First-principles data

the DyCl3 (001) (Cmcm)/BiOCl (001) (P4/nmm) interface was studied in r²SCAN+rVV10 with HSE06 band edges (remark: 4f levels left out), where its valence band offset E_v(DyCl3) − E_v(BiOCl) equals -0.499 eV and its conduction band offset E_c(DyCl3) − E_c(BiOCl) equals 0.923 eV.
Within r²SCAN+rVV10 with HSE06 band edges, the Nd2O3 (0001) (P-3m1)/KMgF3 (100) (Pm-3m) interface (remark: 4f levels left out) is found to have a valence band offset E_v(Nd2O3) − E_v(KMgF3) of 3.08 eV and a conduction band offset E_c(Nd2O3) − E_c(KMgF3) of -1.44 eV.